Computed values

Calculations on the (01-11) surface of Ba3SrNb2O9 (space group P-3m1) (ending in BaO over Ba, from the bulk band edges) with HSE yield an electron affinity (EA) of 0.03 eV.
Calculations on the (100) facet of stibnite diantimony trisulfide (S termination above Sb, from the bulk band edges) with r2SCAN+rVV10 yield an electron affinity (EA) of 4.13 eV.
With r2SCAN+rVV10, we obtain for the (010) facet of NdSBr (space group P2$_{1}$/c) (S termination above Br, from the bulk band edges) (remark: 4f levels left out) an electron affinity (EA) of 3.95 eV.
Calculations on the (111) facet of SrCaAuBi (space group F$\bar{4}$3m) (a half layer of Au termination above Sr, from the bulk band edges) with r2SCAN+rVV10 yield an electron affinity (EA) of 2.32 eV.
With r²SCAN, we obtain for the (110) facet of Rb$_{3}$AuPb$_{4}$ (space group Pmmn) (a half layer of Rb termination above Rb and Pb, from the bulk band edges) an electron affinity (EA) of 1.80 eV.
With r2SCAN+rVV10, we obtain for the (010) facet of Cd(H$_{2}$PO$_{3}$)$_{2}$·H$_{2}$O (space group P$\bar{1}$) (H termination above O, from the bulk band edges) an electron affinity (EA) of 2.07 eV.
With HSE, we obtain for the (001) facet of Ca$_{2}$MgMoO$_{6}$ (space group P2$_{1}$/c) (2 O termination above MgMo, from the bulk band edges) an electron affinity (EA) of 3.69 eV.
With r2SCAN+rVV10, we obtain for the (0001) surface of W3MoSe8 (space group P-6m2) (ending in Se over W, Se, Se, W, Se, Se and W, from the bulk band edges) an electron affinity (EA) of 4.01 eV.
Calculations on the (101) surface of BaAgSF (space group P4/nmm) (ending in Ba over AgF, from the bulk band edges) with r²SCAN yield an electron affinity (EA) of 1.18 eV.
With HSE, we obtain for the (10$\bar{2}$) facet of C$_{16}$H$_{10}$AgClN$_{2}$O$_{4}$ (space group Pc) (H termination above H and C, from the bulk band edges) an electron affinity (EA) of 3.33 eV.
Calculations on the (110) facet of Ga$_{2}$TeSe$_{4}$ (space group I4/m) (a half layer of Te termination above Se, from the bulk band edges) with r2SCAN+rVV10 yield an electron affinity (EA) of 3.65 eV.
Calculations on the (0001) surface of GaGeAsS (space group P3m1) (ending in S over Ga, from the bulk band edges) with r2SCAN+rVV10 yield an electron affinity (EA) of 3.85 eV.